Simulation summary

Mg2ZnAs2 (space group P3m1) by r2SCAN => average vibrational frequency of the magnesium atoms 210 cm-1, average vibrational frequency of the zinc atoms 125 cm-1, average vibrational frequency of the arsenic atoms 149 cm-1
Ba1 Hf2 O5 (space group C2/m) by r2SCAN => average vibrational frequency of the barium atoms 93 cm-1, average vibrational frequency of the hafnium atoms 166 cm-1, average vibrational frequency of the oxygen atoms 414 cm-1
C1 O3 Zn1 (space group Pnma) by r2SCAN => average vibrational frequency of the zinc atoms 161 cm-1, average vibrational frequency of the carbon atoms 1013 cm-1, average vibrational frequency of the oxygen atoms 528 cm-1
Cu1 Mn1 S4 Sn1 (space group Imma) by r2SCAN => average vibrational frequency of the copper atoms 121 cm-1, average vibrational frequency of the manganese atoms 177 cm-1, average vibrational frequency of the tin atoms 133 cm-1, average vibrational frequency of the sulfur atoms 244 cm-1
Mg1 Ni1 O8 W2 (space group P1) by r²SCAN+U => average vibrational frequency of the magnesium atoms 327 cm-1, average vibrational frequency of the nickel atoms 204 cm-1, average vibrational frequency of the tungsten atoms 200 cm-1, average vibrational frequency of the oxygen atoms 488 cm-1
In1 Mn2 O6 Ta1 (space group R3) by r²SCAN+U => average vibrational frequency of the manganese atoms 187 cm-1, average vibrational frequency of the indium atoms 175 cm-1, average vibrational frequency of the tantalum atoms 171 cm-1, average vibrational frequency of the oxygen atoms 420 cm-1
CdAl4P4Se (space group R3m) by r2SCAN => average vibrational frequency of the cadmium atoms 105 cm-1, average vibrational frequency of the aluminum atoms 307 cm-1, average vibrational frequency of the phosphorus atoms 297 cm-1, average vibrational frequency of the selenium atoms 157 cm-1
Gd2 Ge1 O5 (space group Pnma) by r2SCAN => average vibrational frequency of the gadolinium atoms 138 cm-1, average vibrational frequency of the germanium atoms 284 cm-1, average vibrational frequency of the oxygen atoms 433 cm-1
Al18 Mg3 Ta2 (space group Fd-3m) by r2SCAN => average vibrational frequency of the magnesium atoms 169 cm-1, average vibrational frequency of the tantalum atoms 161 cm-1, average vibrational frequency of the aluminum atoms 239 cm-1
β-Ca3N2 by r2SCAN => average vibrational frequency of the calcium atoms 212 cm-1, average vibrational frequency of the nitrogen atoms 356 cm-1
Cd2Sn2SbAs3 (space group C2) by r²SCAN+rVV10 => mean vibrational frequency 134 cm-1, Debye temperature from the first moment of the phonon density of states 258 K, largest gap in the phonon spectrum 0 cm-1, phonon zero-point energy EZP 25.0 meV per atom, mass-specific isochoric heat capacity at 298 K 0.236 J/(g K)
BiI2Br (space group C2/m) by r²SCAN+rVV10 => average vibrational frequency of the bismuth atoms 76 cm-1, average vibrational frequency of the iodine atoms 73 cm-1, average vibrational frequency of the bromine atoms 89 cm-1
Na4IrO4 (space group I4/m) by r2SCAN => average vibrational frequency of the sodium atoms 209 cm-1, average vibrational frequency of the iridium atoms 149 cm-1, average vibrational frequency of the oxygen atoms 410 cm-1
Co2Si-type Ni2Ge by r2SCAN => average vibrational frequency of the nickel atoms 178 cm-1, average vibrational frequency of the germanium atoms 189 cm-1
O7 Sb1 Y3 (space group Cmcm) by r2SCAN => average vibrational frequency of the yttrium atoms 181 cm-1, average vibrational frequency of the antimony atoms 251 cm-1, average vibrational frequency of the oxygen atoms 429 cm-1
Ag1 Ni1 O6 Pd2 (space group C2/m) by r²SCAN+U => average vibrational frequency of the silver atoms 83 cm-1, average vibrational frequency of the nickel atoms 291 cm-1, average vibrational frequency of the palladium atoms 264 cm-1, average vibrational frequency of the oxygen atoms 457 cm-1
Ag1 F6 Se1 (space group Fm-3m) by r2SCAN => average vibrational frequency of the silver atoms 124 cm-1, average vibrational frequency of the selenium atoms 279 cm-1, average vibrational frequency of the fluorine atoms 211 cm-1
C14H10HgN6S2 (space group C2/c) by r²SCAN+rVV10 => average vibrational frequency of the mercury atoms 68 cm-1, average vibrational frequency of the carbon atoms 842 cm-1, average vibrational frequency of the nitrogen atoms 622 cm-1, average vibrational frequency of the hydrogen atoms 1663 cm-1, average vibrational frequency of the sulfur atoms 240 cm-1
As1 Ca1 P1 (space group Pm) by r2SCAN => mean vibrational frequency 188 cm-1, Debye temperature from the first moment of the phonon density of states 361 K, largest gap in the phonon spectrum 29 cm-1, phonon zero-point energy EZP 35.0 meV per atom, mass-specific isochoric heat capacity at 298 K 0.474 J/(g K)
Sr2CaTeO6 (space group R-3) by r2SCAN => average vibrational frequency of the strontium atoms 121 cm-1, average vibrational frequency of the calcium atoms 269 cm-1, average vibrational frequency of the tellurium atoms 266 cm-1, average vibrational frequency of the oxygen atoms 411 cm-1
CsEuSiS4 (space group P212121) by r²SCAN+rVV10 => mean vibrational frequency 208 cm-1, Debye temperature from the first moment of the phonon density of states 399 K, largest gap in the phonon spectrum 123 cm-1, phonon zero-point energy EZP 38.6 meV per atom, mass-specific isochoric heat capacity at 298 K 0.354 J/(g K)
Dy2 O14 S2 Te2 Zn1 (space group P-1) by r2SCAN => average vibrational frequency of the dysprosium atoms 131 cm-1, average vibrational frequency of the zinc atoms 178 cm-1, average vibrational frequency of the tellurium atoms 188 cm-1, average vibrational frequency of the sulfur atoms 688 cm-1, average vibrational frequency of the oxygen atoms 478 cm-1
Mg3 O6 W1 (space group R-3) by r2SCAN => average vibrational frequency of the magnesium atoms 308 cm-1, average vibrational frequency of the tungsten atoms 187 cm-1, average vibrational frequency of the oxygen atoms 458 cm-1
Os1 Te2 (space group Pnnm) by r2SCAN => average vibrational frequency of the osmium atoms 150 cm-1, average vibrational frequency of the tellurium atoms 161 cm-1